Simulation summary

Crystal, Case, Method, Remark, Common logarithm of the rate coefficient in s⁻¹ for reaction from the adsorbed state at T = 300 °C, Common logarithm of the rate coefficient in s⁻¹ for reaction from the adsorbed state at T = 400 °C
α-cristobalite SiO₂(101) slab with 4.9 single Si–OH groups per square nanometer of surface, "reaction O-H* + ZnMe2 → O-ZnMe* + CH4 (first ligand exchange), 1.63 nm² supercell", transition-state theory on HSE06-D3(BJ)//r2SCAN+rVV10 with a ωB97M-V cluster correction, r2SCAN+rVV10 missed its lab check on barriers, 6.6, 7.5